{"compound": "monoclinic hafnium dioxide", "system": "H(i)-Ba(Hf) associate, total magnetic moment 1 μB for q = -2 and 0 μB for q = -3", "method": "r²SCAN + one-dimensional multiphonon theory with HSE06 coupling", "remark": "one charge is never the lowest (negative U); the host also self-traps holes; from an extrapolated curve; other routes probably dominate; near or past the s-wave limit, so it only shows fast capture; such values missed their lab check badly, and real capture can be far faster", "hole capture cross-section σ_p at 300 K via direct multiphonon emission, defect charge q = -3 before capture [cm²]": 6.3e-14}
{"compound": "bromellite (beryllium monoxide)", "system": "F(O) defect, total magnetic moment 0 μB for q = +1 and 1 μB for q = 0", "method": "HISS + one-dimensional multiphonon theory with HSE06 coupling", "remark": "one charge is never the lowest (negative U); the carrier changes its orbital on the way; from an extrapolated curve; other routes probably dominate; near or past the s-wave limit, so it only shows fast capture; such values missed their lab check badly, and real capture can be far faster", "direct NMP electron capture cross section, 300 K, charge state +1 [cm²]": 6.6e-13}
{"compound": "beta-trisilicon tetranitride", "system": "V(N)-Hf(Si) associate, N site type: 3 × Si at mean 1.73 Å, spin polarization 0 μB at q = -1 and 1 μB at q = -2, metastable minimum used for q = -2", "method": "HSE06 + one-dimensional multiphonon theory", "remark": "other routes probably dominate; such values missed their lab check badly, and real capture can be far faster", "direct NMP electron capture cross section, 300 K, charge state -1 [cm²]": 2.2e-21, "direct NMP electron capture cross section, 150 K, charge state -1 [cm²]": 3.4e-22, "direct NMP electron capture cross section, 450 K, charge state -1 [cm²]": 5.1e-21, "nonradiative electron capture coefficient at 300 K, direct multiphonon emission, for a center initially in charge state -1 [cm³/s]": 3.1e-14, "local Arrhenius activation energy of the electron-capture cross-section σ_n at about 300 K, trap charge -1 before capture [eV]": 0.06}
{"compound": "cubic gallium monoarsenide", "system": "V(As)-Zn(Ga) associate, total magnetic moment 1 μB for q = -1 and 0 μB for q = -2", "method": "DD-r²SCAN + one-dimensional multiphonon theory with HSE06 coupling", "remark": "one charge is never the lowest (negative U); one vibration describes it poorly; such values missed their lab check badly, and real capture can be far faster", "direct NMP electron capture cross section, 300 K, charge state -1 [cm²]": 1.4e-16}
{"compound": "rutile tin(IV) oxide", "space_group": "P42/mnm", "system": "Au(Sn) defect, total magnetic moment 1 μB for q = 0 and 2 μB for q = -1", "method": "r²SCAN + one-dimensional multiphonon theory with HSE06 coupling", "remark": "the spin is unsure; one charge would lose its carrier to a band; from an extrapolated curve; other routes probably dominate; depends on where the coupling is taken; such values missed their lab check badly, and real capture can be far faster", "hole capture cross-section σ_p at 300 K via direct multiphonon emission, defect charge q = -1 before capture [cm²]": 2.2e-21}
{"compound": "anatase (titanium(IV) oxide)", "system": "N(O) defect, overall spin moment 2 μB when the defect charge is +3, 1 μB when it is +2, metastable arrangement when it is +3", "method": "DD-r²SCAN + one-dimensional multiphonon theory with HSE06 coupling", "remark": "one charge is never the lowest (negative U); one vibration describes it poorly; the host also self-traps holes; such values missed their lab check badly, and real capture can be far faster", "hole capture cross-section σ_p at 300 K via direct multiphonon emission, defect charge q = +2 before capture [cm²]": 4.3e-17}
{"compound": "monoclinic ZrO2", "space_group": "P21/c", "system": "Cu on Zr's site, net spin 2 μB at charge +1 and 1 μB at charge 0", "method": "HSE06 + one-dimensional multiphonon theory", "remark": "the same atoms are lower as another defect; the host also self-traps holes; from an extrapolated curve; near or past the s-wave limit, so it only shows fast capture; such values missed their lab check badly, and real capture can be far faster", "hole capture cross-section σ_p at 300 K via direct multiphonon emission, defect charge q = 0 before capture [cm²]": 4.7e-15, "hole capture cross-section σ_p at 450 K via direct multiphonon emission, defect charge q = 0 before capture [cm²]": 5.3e-15, "nonradiative hole capture coefficient at 300 K, direct multiphonon emission, for a centre initially in charge state 0 [cm³/s]": 3e-08, "apparent activation energy E_σ for hole capture at charge 0, from the cross-section near 300 K [eV]": 0.01}
{"compound": "bixbyite scandium(III) oxide", "system": "N(O) defect, total magnetic moment 1 μB for q = +2 and 0 μB for q = +1", "method": "r²SCAN + one-dimensional multiphonon theory with HSE06 coupling", "remark": "such values missed their lab check badly, and real capture can be far faster", "hole capture cross-section σ_p at 300 K via direct multiphonon emission, defect charge q = +1 before capture [cm²]": 8.3e-19}
{"compound": "A-lanthanum(III) oxide", "system": "Sn(La) defect, overall spin moment 0 μB when the defect charge is -1, 1 μB when it is -2, metastable arrangement when it is -1", "method": "HSE06 + one-dimensional multiphonon theory", "remark": "one charge is never the lowest (negative U); one vibration describes it poorly; from an extrapolated curve; such values missed their lab check badly, and real capture can be far faster", "direct NMP electron capture cross section, 300 K, charge state -1 [cm²]": 5.3e-20, "direct NMP electron capture cross section, 450 K, charge state -1 [cm²]": 3.1e-18, "nonradiative electron capture coefficient at 300 K, direct multiphonon emission, for a center initially in charge state -1 [cm³/s]": 6e-13, "local Arrhenius activation energy of the electron-capture cross-section σ_n at about 300 K, trap charge -1 before capture [eV]": 0.31}
{"compound": "wurtzite zinc monoxide", "space_group": "P63mc", "system": "Re(Zn) defect, total magnetic moment 2 μB for q = +3 and 3 μB for q = +2", "method": "DD-r²SCAN + one-dimensional multiphonon theory with HSE06 coupling", "remark": "from an extrapolated curve; near or past the s-wave limit, so it only shows fast capture; such values missed their lab check badly, and real capture can be far faster", "direct NMP electron capture cross section, 300 K, charge state +3 [cm²]": 6.6e-13}
{"compound": "4H-SiC", "space_group": "P63mc", "system": "Ge on Si's site next to Ti on Si's site, on the hexagonal site of Si and the quasi-cubic site of Si, net spin 0 μB at charge 0 and 1 μB at charge -1", "method": "r²SCAN + one-dimensional multiphonon theory with HSE06 coupling", "remark": "the pair isn't bound at some charges; one charge would lose its carrier to a band; such values missed their lab check badly, and real capture can be far faster", "direct NMP electron capture cross section, 300 K, charge state 0 [cm²]": 5e-20}
{"compound": "wurtzite aluminium nitride", "system": "V(N)-Ge(Al) associate, total magnetic moment 1 μB for q = +1 and 0 μB for q = 0", "method": "HISS + one-dimensional multiphonon theory with HSE06 coupling", "remark": "other routes probably dominate; such values missed their lab check badly, and real capture can be far faster", "direct NMP electron capture cross section, 300 K, charge state +1 [cm²]": 3.3e-21}
{"compound": "hafnon (hafnium(IV) silicate)", "system": "Zn(Hf) defect, total magnetic moment 1 μB for q = +1 and 0 μB for q = 0", "method": "r²SCAN + one-dimensional multiphonon theory with HSE06 coupling", "remark": "the same atoms are lower as another defect; the spin is unsure; one charge would lose its carrier to a band; such values missed their lab check badly, and real capture can be far faster", "hole capture cross-section σ_p at 300 K via direct multiphonon emission, defect charge q = 0 before capture [cm²]": 1.7e-17}
{"compound": "cubic yttrium(III) oxide", "system": "Cu(Y) defect, Y site type: 6 × O at mean 2.28 Å, spin polarization 1 μB at q = +1 and 2 μB at q = 0, metastable minimum used for q = 0", "method": "HISS + one-dimensional multiphonon theory with HSE06 coupling", "remark": "the host also self-traps holes; from an extrapolated curve; such values missed their lab check badly, and real capture can be far faster", "hole capture cross-section σ_p at 300 K via direct multiphonon emission, defect charge q = 0 before capture [cm²]": 1.2e-15}
{"compound": "bixbyite In2O3", "space_group": "Ia-3", "system": "interstitial N, net spin 0 μB at charge +3 and 1 μB at charge +2", "method": "HSE06 + one-dimensional multiphonon theory", "remark": "from an extrapolated curve; such values missed their lab check badly, and real capture can be far faster", "direct NMP electron capture cross section, 300 K, charge state +3 [cm²]": 2.1e-14, "direct NMP electron capture cross section, 150 K, charge state +3 [cm²]": 4.7e-14, "direct NMP electron capture cross section, 450 K, charge state +3 [cm²]": 1.2e-14, "nonradiative electron capture coefficient at 300 K, direct multiphonon emission, for a center initially in charge state +3 [cm³/s]": 5.2e-07, "local Arrhenius activation energy of the electron-capture cross-section σ_n at about 300 K, trap charge +3 before capture [eV]": -0.03}
{"compound": "rutile GeO2", "space_group": "P42/mnm", "system": "N on O's site, net spin 1 μB at charge +4 and 0 μB at charge +3, in a metastable form at charge +3", "method": "r²SCAN + one-dimensional multiphonon theory with HSE06 coupling", "remark": "it has rearranged away from the named sites; the same atoms are lower as another defect; one charge is never the lowest (negative U); one charge would lose its carrier to a band; from an extrapolated curve; other routes probably dominate; depends on where the coupling is taken; such values missed their lab check badly, and real capture can be far faster", "direct NMP electron capture cross section, 300 K, charge state +4 [cm²]": 2.1e-16}
{"compound": "HfZrO4", "space_group": "Pc", "system": "Y on Zr's site next to a vacancy of O, on the O site with 1 Hf + 2 Zr neighbours at a mean 2.11 Å, net spin 1 μB at charge -2 and 0 μB at charge -3", "method": "DD-r²SCAN + one-dimensional multiphonon theory with HSE06 coupling", "remark": "one charge is never the lowest (negative U); the pair isn't bound at some charges; such values missed their lab check badly, and real capture can be far faster", "direct NMP electron capture cross section, 300 K, charge state -2 [cm²]": 1.1e-17}
{"compound": "CuAu-type GaInAs2", "system": "Pd(Ga) defect, total magnetic moment 0 μB for q = +1 and 1 μB for q = 0", "method": "HISS + one-dimensional multiphonon theory with HSE06 coupling", "remark": "such values missed their lab check badly, and real capture can be far faster", "hole capture cross-section σ_p at 300 K via direct multiphonon emission, defect charge q = 0 before capture [cm²]": 1.2e-14}
{"compound": "wurtzite GaN", "space_group": "P63mc", "system": "As on N's site next to a vacancy of N, net spin 1 μB at charge 0 and 0 μB at charge -1", "method": "HISS + one-dimensional multiphonon theory with HSE06 coupling", "remark": "such values missed their lab check badly, and real capture can be far faster", "direct NMP electron capture cross section, 300 K, charge state 0 [cm²]": 1.7e-15}
{"compound": "β-gallia", "space_group": "C2/m", "system": "V(O)-Al(Ga) associate, 6 O around the Ga site (mean 2.00 Å) and 4 Ga around the O site (mean 2.01 Å), M = 0 μ_B for charge +2, 1 μ_B for charge +1, charge +1 in its metastable form", "method": "DD-r²SCAN + one-dimensional multiphonon theory with HSE06 coupling", "remark": "one charge is never the lowest (negative U); it has rearranged away from the named sites; the pair isn't bound at some charges; from an extrapolated curve; near or past the s-wave limit, so it only shows fast capture; such values missed their lab check badly, and real capture can be far faster", "direct NMP electron capture cross section, 300 K, charge state +2 [cm²]": 1.3e-11}
{"compound": "cuprite (dicopper oxide)", "system": "Cl(O) defect, total magnetic moment 0 μB for q = +1 and 1 μB for q = 0", "method": "DD-r²SCAN + one-dimensional multiphonon theory with HSE06 coupling", "remark": "it has rearranged away from the named sites; one charge is never the lowest (negative U); one vibration describes it poorly; such values missed their lab check badly, and real capture can be far faster", "hole capture cross-section σ_p at 300 K via direct multiphonon emission, defect charge q = 0 before capture [cm²]": 5.1e-20}
{"compound": "diamond cubic elemental silicon", "space_group": "Fd-3m", "system": "Si(i) defect, overall spin moment 1 μB when the defect charge is +1, 0 μB when it is 0, metastable arrangement when it is 0", "method": "DD-r²SCAN + one-dimensional multiphonon theory with HSE06 coupling", "remark": "one charge is never the lowest (negative U); one vibration describes it poorly; from an extrapolated curve; such values missed their lab check badly, and real capture can be far faster", "direct NMP electron capture cross section, 300 K, charge state +1 [cm²]": 3.7e-15, "hole capture cross-section σ_p at 300 K via direct multiphonon emission, defect charge q = 0 before capture [cm²]": 1.7e-15}
{"compound": "ZrSiO4", "space_group": "I41/amd", "system": "vacancy of Zr, net spin 0 μB at charge 0 and 1 μB at charge -1, in a metastable form at charge -1", "method": "HSE06 + one-dimensional multiphonon theory", "remark": "a lower electronic state was found; one charge is never the lowest (negative U); the carrier changes its orbital on the way; from an extrapolated curve; near or past the s-wave limit, so it only shows fast capture; such values missed their lab check badly, and real capture can be far faster", "direct NMP electron capture cross section, 300 K, charge state 0 [cm²]": 1.2e-14, "direct NMP electron capture cross section, 150 K, charge state 0 [cm²]": 1.8e-14, "direct NMP electron capture cross section, 450 K, charge state 0 [cm²]": 8.6e-15, "nonradiative electron capture coefficient at 300 K, direct multiphonon emission, for a center initially in charge state 0 [cm³/s]": 6.6e-08, "local Arrhenius activation energy of the electron-capture cross-section σ_n at about 300 K, trap charge 0 before capture [eV]": -0.02}
{"compound": "α-quartz silicon(IV) oxide", "system": "P(Si)-P(Si) associate, overall spin moment 1 μB when the defect charge is -1, 0 μB when it is -2, metastable arrangement when it is -1", "method": "r²SCAN + one-dimensional multiphonon theory with HSE06 coupling", "remark": "one charge is never the lowest (negative U); one vibration describes it poorly; the repulsion is overstated; such values missed their lab check badly, and real capture can be far faster", "direct NMP electron capture cross section, 300 K, charge state -1 [cm²]": 2.4e-18}